{"compound": "Ni2GeSi", "space_group": "Pmn21", "system": "+2% uniaxial strain along [010]", "method": "PW91", "DOS near EF (about ±0.2 eV) [states/eV per atom]": 0.302}
{"compound": "InLiO", "space_group": "P4/mmm", "system": "under 7.5 GPa pressure", "method": "MS2", "DOS near EF (about ±0.2 eV) [states/eV per atom]": 0.135}
{"compound": "cubic SrVO3", "space_group": "Pm-3m", "system": "under biaxial strain of -1.5% in the (110) plane", "method": "PW91", "DOS near EF (about ±0.2 eV) [states/eV per atom]": 0.330}
{"compound": "TiAl5", "space_group": "C2/m", "system": "on the lattice of NiAl5", "method": "LDA (VWN)", "DOS near EF (about ±0.2 eV) [states/eV per atom]": 0.491}
{"compound": "LaRhIn", "space_group": "P-62m", "method": "r²SCAN", "DOS near EF (about ±0.2 eV) [states/eV per atom]": 0.726}
{"compound": "HfZrN2", "space_group": "P-6m2", "method": "LDA", "DOS near EF (about ±0.2 eV) [states/eV per atom]": 0.273, "mean magnitude of the group velocity on the Fermi surface [10⁵ m/s]": 5.927}
{"compound": "eta-AuSn4", "space_group": "Ccce", "system": "+1.5% (010) biaxial strain, out-of-plane dimension fixed", "method": "PBEsol", "DOS near EF (about ±0.2 eV) [states/eV per atom]": 0.468, "strain energy [meV atom⁻¹]": 4.522, "average in-plane normal stress (+ tensile, − compressive) [GPa]": 1.920}
{"compound": "AlNi", "space_group": "R-3m", "method": "LDA", "DOS near EF (about ±0.2 eV) [states/eV per atom]": 0.386, "mean magnitude of the group velocity on the Fermi surface [10⁵ m/s]": 6.505}
{"compound": "AlBP2", "space_group": "P-3m1", "method": "revTPSS", "DOS near EF (about ±0.2 eV) [states/eV per atom]": 0.296}
{"compound": "VPtTe4", "space_group": "P2/m", "system": "under biaxial strain of +3% in the (100) plane", "method": "PBE+D3(BJ)", "DOS near EF (about ±0.2 eV) [states/eV per atom]": 0.705, "spin polarization near the Fermi level [%]": 52.79, "maximum spin magnetic moment on a single atom [Bohr magnetons]": 1.611, "strain energy [meV atom⁻¹]": 12.71, "average in-plane normal stress (+ tensile, − compressive) [GPa]": 2.631}
{"compound": "hcp Zr", "system": "[11-20] axis strained by +2%, remaining dimensions unchanged", "method": "PBEsol", "DOS near EF (about ±0.2 eV) [states/eV per atom]": 1.038, "mean magnitude of the group velocity on the Fermi surface [10⁵ m/s]": 3.272, "strain energy [meV atom⁻¹]": 3.628, "σ (uniaxial, tension positive) [GPa]": 2.661}
{"compound": "BaCuTiO4", "space_group": "I4mm", "method": "PBEsol", "DOS near EF (about ±0.2 eV) [states/eV per atom]": 0.092}